formula & case & functional & remark & lg(r_net / s⁻¹) per site, competing pathways excluded, T = 150 °C & lg(r_net / s⁻¹) per site, competing pathways excluded, T = 250 °C & lg(r_net / s⁻¹) per site, competing pathways excluded, T = 350 °C \\
\hline
bare ruthenium(0001) & reaction [CH3S]* + HfCp(NMe2)3 → NMe2* + [CH3S]Hf(C5H5)(NMe2)2 (HfCp(NMe2)3 = (cyclopentadienyl)tris(dimethylamido)hafnium) at a full inhibitor layer of methanethiol (bound by MeSH → CH3S* + ½ H2; 6.3 per nm²), 1.57 nm² slab cell, gas phase at 10 Pa & transition-state theory on optB88-vdW//r²SCAN+rVV10 & not checked against measurements; from a constrained structure, not a true saddle; the final products' energy is unknown; with estimated vibrations & -36.5 & -30.9 & -27.0 \\